Simulation summary

SrSc$_{2}$TiO$_{6}$ (Pmn2$_{1}$, #31), neutral interstitial H atom, 40-atom supercell by r²SCAN -> net magnetic moment of the simulation cell (spin only) 1 Bohr magnetons, max. atomic spin moment m$_{s}$ 0.633 Bohr magnetons
(1 1 0) Y$_{2}$CoAl surface (P4/mmm, #123), thickness t = 9.6 Å by PBEsol -> near-Fermi-level density of states (DOS, window half-width ≈ 0.2 eV) 0.912 states/eV per atom, spin polarization ratio near the Fermi energy -0.04 %, max. atomic spin moment m$_{s}$ 0.500 Bohr magnetons
(11$\bar{2}$0) Sc$_{3}$Sb$_{2}$S surface (P$\bar{3}$m1, #164), thickness t = 5.9 Å by HSE06 (remark: doubtful: it includes the strain energy of another functional's geometry) -> E$_{surf}$ 1.04 J/m^2
LaRh2GaGe (I4mm), neutral Ga-on-Ge antisite, 25-atom cell, from the pure elements by HSE06 (remark: doubtful: it includes the strain energy of another functional's geometry) -> defect formation enthalpy ΔH$_{f}$ 0.31 eV
NaSrBi (P$\bar{6}$2m, #189) by PET-OMAD-S (machine-learned potential) -> B$_{0}$ 26 GPa
(10$\bar{1}$0) CaY$_{2}$Ag$_{6}$ surface (P6/mmm, #191), thickness t = 21.0 Å by r²SCAN -> near-Fermi-level density of states (DOS, window half-width ≈ 0.2 eV) 0.649 states/eV per atom
zirconium disilicide (ZrSi$_{2}$) (Cmcm, #63), (1 0 0) face, thickness t = 3.7 Å by PET-OMAD-S (machine-learned potential) -> E$_{surf}$ 2.02 J/m^2
distorted perovskite calcium hafnium sulfide by r²SCAN+SOC (remark: doubtful: it includes the strain energy of another functional's geometry) -> enthalpy of formation -2.06 eV atom⁻¹
Sc4RuZnGa2 (R-3m) by PET-OMat-S (machine-learned potential) (remark: without LO-TO splitting) -> highest phonon wavenumber at q = 0 (without LO–TO splitting) 247 cm^-1
Ba$_{5}$Bi$_{2}$O$_{2}$ (C2/m, #12) by PBEsol+D3 (remark: doubtful) -> hole effective mass (harmonic mean over directions) 1.003 m_e
cupric bromide (CuBr$_{2}$) (C2/m, #12), freestanding sheet, 3 ML by rev-vdW-DF2 -> cleavage energy E$_{cl}$ 0.26 J/m^2
Nb$_{2}$AlC MAX phase (P6$_{3}$/mmc, #194), Cd-for-Al substitution, 1-in-8 replacement by HSE06 (remark: doubtful: it includes the strain energy of another functional's geometry) -> energy of substitution 1.19 eV